DFT results

## cubic Ta15Ru in Pm-3m, no. 221, at 10 GPa
GGA-PBEsol results
DOS near E_F (about ±0.4 eV): 1.093 states/eV per atom

## SrCa2Cu9 in R-3m, -1% biaxial strain in the (0001) plane
EV93 results
DOS near E_F (about ±0.4 eV): 0.454 states/eV per atom